Simulation summary

Within rev-vdW-DF2, the reaction Co(tmeda)Cl* → Co(tmeda)* + Cl* on Co/Si-terminated CoSi(100) (tmeda: tetramethylethylenediamine) is found to have a Co-Cl distance in the transition state (breaking bond) of 3.52 Å, a magnitude of the transition state's imaginary frequency (rigid slab) of 28 cm-1, a net Bader charge on the adsorbate in the transition state of -0.40 e and a zero-point correction to the forward barrier of -0.05 eV.
An O atom (in Cl2MoO; bonded to Mo, and to Ru of the surface) of the adsorbed product of the step MoO2Cl2 → MoOCl2* + O* on adsorbate-free Ru (0001) facet (adsorption density 0.99 nm⁻²) was studied in r²SCAN on r²SCAN+rVV10 geometries (remark: the product may have lower forms), where its Bader charge of O (ground state) equals -0.87 e, its Bader charge of O (with the core hole, counting its charge) equals -0.64 e and its adsorbate's gain of Bader electrons with the core hole (which overstates the charge transfer) equals 0.88.
V_C–V_C in 4H-carborundum (space group P6₃mc) (4H polytype, charge +1, spin 1/2, on the hexagonal site of C and the quasi-cubic site of C, about Cs symmetry, nucleus: Si with 4 C at 1.88 to 1.90 Å, 3.05 Å from the atom with the most spin, mean of 2 alike) was studied in HSE (remark: the isotropic part lacks core polarization), where its principal ²⁹Si hyperfine value (smallest in size) equals -16.9 MHz, its principal ²⁹Si hyperfine value (middle in size) equals -17.5 MHz and its principal ²⁹Si hyperfine value (largest in size) equals -24.6 MHz.
Within scalar-relativistic PBE0, an isolated pair of neutral Os and Pb atoms (lowest electronic state found, classical scattering by the repulsive part of the potential, by centre-of-mass energy) (remark: not checked against measurements) is found to have a momentum-transfer cross section (at 100 eV) of 6.00 Å², a momentum-transfer cross section (at 300 eV) of 3.97 Å², a momentum-transfer cross section (at 1000 eV) of 2.34 Å² and a momentum-transfer cross section (at 3000 eV) of 1.36 Å².
Within ωB97X-D3(BJ), the addition reaction OsO₄ + HCHO → OsO₂(HCOO)(OH) in the gas phase is found to have a H-C distance (broken bond, in the product) of 3.47 Å, a H-C Mayer bond order (broken bond, in the product) of 0.00, a H-O distance (new bond in the product) of 0.97 Å, a H-O Mayer bond order (new bond in the product) of 0.95, a C-O distance (new bond in the product) of 1.20 Å and a C-O Mayer bond order (new bond in the product) of 1.94.
Within ωB97M-V//r²SCAN+rVV10, the reaction O-H* + Si(OH)(OtBu)3 → O-Si(OtBu)3* + H2O (Si(OH)(OtBu)3 = tris(tert-butoxy)(hydroxy)silane) on amorphous SiO₂ surface with an OH density of 4.1 nm⁻² (slab cell with a surface area of 1.45 nm²) (remark: r2SCAN+rVV10 missed its lab check on barriers; one patch of a glass that a learned potential made; the slab has a lower form) is found to have an activation barrier (from the adsorbed state) of 1.69 eV and a transition-state energy (relative to the separated reactants) of 0.13 eV.
InGaZnO₄:Si (R3m) at a doping concentration of 7.7×10²⁰ cm⁻³ (6.25% of In replaced) (host crystal with unmixed Ga and Zn layers at its undoped r2SCAN lattice constants, regularly spaced neutral dopants, without spin-orbit effects) was studied in TASK on r²SCAN geometries (remark: the same calculation in HSE06 missed its lab check), where its computed change in the band gap on doping (between the host-like band edges) equals -0.107 eV.
The etch step (*Si)2SiF2 → the surface without it + SiF2(g) (SiF2 leaving; once the site has reacted with 1 F2) on silicon (100)-(2×1) with a single fluorine on each dimer atom (A = 1.18 nm² per surface cell) was studied in transition-state theory on rev-vdW-DF2//r²SCAN+rVV10 (remark: r2SCAN+rVV10 missed its lab check on barriers; the products lie above the transition state; the saddle may be that of another motion), where its log10 of the rate constant of crossing the barrier in s⁻¹ (25 °C) equals -24.2, its log10 of the rate constant of crossing the barrier in s⁻¹ (250 °C) equals -7.2 and its log10 of the rate constant of crossing the barrier in s⁻¹ (600 °C) equals 1.9.
Within r²SCAN, an O atom (bonded to 2 In, 1 Ga and 1 Zn; to 1 In, 1 Ga and 1 Zn without the defect; 3.27 Å from the defect) at interstitial H (charge -1; as a hydroxyl; nearest metals Zn at 2.5 Å, In at 2.8 Å, In at 2.8 Å, Ga at 3.0 Å and Ga at 3.1 Å) in amorphous In-Ga-Zn oxide (In:Ga:Zn = 4:1:1) (remark: not checked against measurements; a learned potential made the glass; it may ionize in a larger cell; metals trap two of the electrons, and in HSE06 such forms are almost never as stable as charge +1; without the cell's charged background, about 0.2 eV higher per unit of positive charge; with the core hole its sign may differ) is found to have an initial-state O 1s binding-energy shift (relative to its element's mean in the defect-free film) of 0.25 eV and an initial-state O 1s binding-energy shift (relative to the same atom without the defect) of 0.10 eV.
Within transition-state theory on r²SCAN+rVV10 with RPBE's prefactor, an isolated Mo adatom on Co(0001) with 25% Pt in the top layer (remark: not checked against measurements; functionals disagree on its spin; the added element's arrangement is assumed) is found to have a rate per path of hopping in the easiest direction (25 °C) of 3.2e+07 s⁻¹, a rate per path of hopping in the easiest direction (100 °C) of 3.9e+08 s⁻¹, a rate per path of hopping in the easiest direction (250 °C) of 6.8e+09 s⁻¹ and a rate per path of hopping in the easiest direction (400 °C) of 3.3e+10 s⁻¹.
Within r²SCAN, a Zn atom (bonded to 4 O; 3.54 Å from the defect) at interstitial H (charge -1; as H on metal; nearest metals Zn at 1.6 Å, Zn at 1.6 Å, Zn at 2.6 Å, Zn at 2.8 Å and Zn at 3.5 Å) in Ga-Zn-O in the amorphous phase (Ga:Zn at. ratio 1:2) (remark: such values missed their lab check; a learned potential made the glass; usually not the lowest form at this charge; includes a lasting rearrangement of the glass) is found to have a quadrupole coupling C_Q of ⁶⁷Zn of -17.6 MHz and a field-gradient asymmetry η of 0.26.
Within rev-vdW-DF2, an ordered monolayer of the carboxylic acid C13H26O2 (R-COOH → RCOO* + ½ H2, R = dodecyl) on bare Mo(110) (3.58 molecules per nm², 1 per cell) (remark: not checked against measurements) is found to have a work function of the uncoated surface of 4.86 eV.
A surface O atom (bonded to 3 Ti, and to Hf of the adsorbate; 1.2 Å below the adsorbate-free surface's top heavy atom; one of 2 alike) beside the adsorbed product of the step HfCl3* → HfCl2* + Cl* (earlier: HfCl4 dissociates at its bond to Cl) on bare TiO₂ anatase (101) surface (adsorption density 0.86 nm⁻²) was studied in r²SCAN+rVV10 (remark: the product may have lower forms), where its shortest bond length O-Ti equals 2.02 Å, its longest bond length O-Ti equals 2.19 Å and its bond length O-Hf (to the adsorbate) equals 2.24 Å.
A surface N atom (bonded to 2 H and Si, and to C of the adsorbate; 1.1 Å below the adsorbate-free surface's top heavy atom) beside reacted benzaldehyde (inserted into a surface Si-N bond) on amorphous Si3N4 with 4.3 NH2 and 4.3 NH per nm² (coverage 0.86 per nm²) was studied in r²SCAN on r²SCAN+rVV10 geometries (remark: one small patch, and a learned potential made the glass; the surface is metastable, as it has a lower form; other products may be lower), where its Bader charge of N (ground state) equals -1.27 e and its Bader charge of N (with the core hole, counting its charge) equals -1.26 e.
Within HSE, molecular O₂ trapped interstitially in an amorphous In/Ga/Zn oxide, In:Ga:Zn = 1:3:2 (site bordering a void, geometry at charge 0: spin-triplet O₂, both O atoms without metal bonds) (remark: a learned potential made the glass; not checked against measurements, and a related check on crystals missed; one site in one model) is found to have an effective correlation energy U of 0.88 eV.
calcium- and zirconium-codoped wurtzite AlN, with 16.7% and 16.7% of cation sites occupied, respectively ((0001) film, +3% epitaxial strain, one Al₃₂Ca₈Zr₈N₄₈ SQS supercell, single-domain state) was studied in LDA (remark: not checked against measurements), where its piezoelectric constant e33 equals 3.00 C/m², its piezoelectric constant e31 equals -0.55 C/m², its piezoelectric constant e15 equals -0.15 C/m² and its piezoelectric constant e31,f of a clamped film equals -2.78 C/m².
Within transition-state theory on RPBE//r²SCAN+rVV10, the etch step HF(g) → F (on 1 Hf) + H (on 1 O) (HF splitting its H-F bond, starting over Hf and O) on amorphous HfO₂ surface with an OH density of 6.7 nm⁻² (A = 1.19 nm² per surface cell) (remark: not checked against measurements; one patch of a glass that a learned potential made) is found to have a log10 of the rate constant of crossing the barrier in s⁻¹ (from the adsorbed state, 25 °C) of 4.9, a log10 of the rate constant of crossing the barrier in s⁻¹ (from the adsorbed state, 250 °C) of 8.0 and a log10 of the rate constant of crossing the barrier in s⁻¹ (from the adsorbed state, 600 °C) of 9.7.
Within transition-state theory on r²SCAN+rVV10, the reaction Hf-O + HF → Hf-F + H-O of one molecule with one Hf-O bond in amorphous-phase Hf₂Si₂O₅N₂ (one site chosen for a low TS energy: bond length 2.04 Å, Hf under attack bound to 2 N and 3 O, departing O bound to 3 Hf at 100° and 143° from the bond) (remark: not checked against measurements; a learned potential made the glass; rough, as the saddle's unstable mode wasn't resolved; the attacked bond doesn't fully break; no tunnelling or back reaction) is found to have a log10 of the prefactor in s⁻¹ (including the zero-point term, 25 °C) of 12.6, a log10 of the prefactor in s⁻¹ (including the zero-point term, 400 °C) of 12.4 and a log10 of the prefactor in s⁻¹ (including the zero-point term, 900 °C) of 12.3.
the gas-phase ion-pair formation e⁻ + Ni(CO)2(N2) → Ni(CO)2⁻ + N2⁺ + e⁻ was studied in PBE0-D3(BJ)//ωB97X-D3(BJ) (remark: not checked against measurements; the double hybrid and the other functionals disagree), where its thermochemical threshold energy at 0 K equals 15.70 eV.
A Ga atom (bonded to 4 O; 3.02 Å from the defect) at an O vacancy (charge 0; the missing O was bonded to 1 Ga and 2 Zn; nearest metals Zn at 1.3 Å, Ga at 1.8 Å, Zn at 2.8 Å, Ga at 3.0 Å and Zn at 3.1 Å) in Ga-Zn-O in the amorphous phase (Ga:Zn at. ratio 2:1) was studied in HSE06 on r²SCAN geometries (remark: such values missed their lab check; a learned potential made the glass; includes a lasting rearrangement of the glass), where its quadrupole coupling C_Q of ⁷¹Ga equals 20.7 MHz.
solid Ga(tBu)3 (ordered model of a disordered molecular solid, space group P21/c, 8 formula units in the primitive cell, assumed isostructural with the aluminum analog) was studied in rev-vdW-DF2 (remark: this method missed its lab check on differences between like compounds; this functional's sublimation energies depend on the pseudopotentials), where its static sublimation energy (no vibrations) equals 87.5 kJ/mol, its sublimation enthalpy at 298 K (estimated as the static energy minus 2RT) equals 82.5 kJ/mol, its energy to separate the crystal into unrelaxed molecules equals 92.3 kJ/mol and its energy change of a free molecule on relaxing from its shape in the crystal equals -4.8 kJ/mol.
L12 NbRu₃ was studied in RPBE (remark: not checked against measurements), where its product ρλ of resistivity and mean free path (constant mean free path) equals 4.96 ×10⁻¹⁶ Ω m².
Within PBE0-D3(BJ)//ωB97X-D3(BJ), the ionizing electron–MnBr(CO)₄ collision producing MnBr(CO)₃ + CO⁺ + 2e in the gas phase (remark: not checked against measurements) is found to have a thermochemical threshold energy at 0 K of 15.13 eV.
Within ωB97X-D3(BJ), gaseous SiH(OMe)3⁺ (doublet, cation of: trimethoxysilane) is found to have a zero-point energy of 3.669 eV.
Within r²SCAN+rVV10, bis(ethylbenzene)molybdenum adsorbed on a full inhibitor layer of acetylacetone (enol) (bound by Hacac → C5H7O2* + ½ H2; 2.7 per nm²), less one molecule per cell, on bare (110) face of tungsten (slab cell with a surface area of 1.48 nm²) (remark: not checked against measurements) is found to have a molecular adsorption energy (negative if bound) of -1.03 eV.
Within TASK on r²SCAN geometries, SiGe (F-43m) with Sb on 3.12% of the Si sites (7.3×10²⁰ cm⁻³) (ordered alloy, periodic array of neutral dopants, at the undoped r2SCAN lattice, no spin-orbit coupling) (remark: not checked against measurements) is found to have a Fermi level above the conduction band edge of 0.230 eV.
a-In-Ga-O (In:Ga = 1:1) containing an O_i defect (charge -1, with O bonded to Ga at 1.99 Å, In at 2.11 Å, In at 2.12 Å, In at 2.32 Å) was studied in r²SCAN (remark: a learned potential made the glass), where its Bader charge of that O equals -1.30 e.
Within GGA-PBEsol, the bcc W(110) / about 7 Å of melt-quenched WO2 / bcc W(110) junction (the lowest in energy of 3 small samples, listed from the bottom up, close-packed rows parallel) (remark: the same calculation in r2SCAN missed its lab check; a learned potential made the glass; the film has reacted with the leads) is found to have a rigid work of separation (at the weakest rigid cut) of 2.53 J/m², a relaxed work of separation (at the weakest rigid cut) of 1.15 J/m², a rigid work of separation (between the lower W and the WO2) of 6.69 J/m² and a rigid work of separation (between the WO2 and the upper W) of 6.69 J/m².
Within r²SCAN-D4//ωB97X-D3(BJ), gaseous InMe2(CH2Ph) (name: (benzyl)dimethylindium) (remark: not checked against measurements) is found to have a vertical ionization energy of 7.43 eV, an adiabatic ionization energy of 6.76 eV, an adiabatic electron affinity of 0.74 eV and an anion vertical detachment energy of 1.33 eV.
the surface reaction BCl(ads) → B(ads) + Cl(ads) on Rh(111) was studied in rev-vdW-DF2, where its B-Cl distance in the transition state (breaking bond) equals 2.25 Å, its magnitude of the transition state's imaginary frequency (rigid slab) equals 139 cm-1, its net Bader charge on the adsorbate in the transition state equals 0.05 e and its zero-point correction to the forward barrier equals -0.02 eV.
The reaction Si-N + H2S → Si-SH + H-N of one molecule with one Si-N bond in a-SiCN:H with 39 at.% H (modeled as Si₃₆N₂₂C₂₈H₅₄) (one bond selected for low product energy, r = 1.79 Å, CN(attacked Si) = 4 N, CN(leaving N) = 3 Si, angles to the bond at the leaving atom 112° and 127°) was studied in r²SCAN on r²SCAN+rVV10 geometries (remark: the same calculation in r2SCAN+rVV10 missed its lab check on reaction energies; the glass is a bond-switching model), where its reaction energy (from the free gas and the empty glass, negative if favourable) equals -0.96 eV.
Zn substituting for one Cu atom in the first layer of the Cu(111) surface was studied in rev-vdW-DF2 (remark: this method missed its lab check on pure metals), where its substitution energy (Zn taken from solid Zn, Cu returned to solid Cu) equals -0.47 eV and its segregation energy (from the like site 4.1 Å deep, negative if this site is favored) equals -0.26 eV.